Computed values

* Hf2ZrGaC (Cmcm), (130) face: r2SCAN meta-GGA E_vac − EF 3.9 eV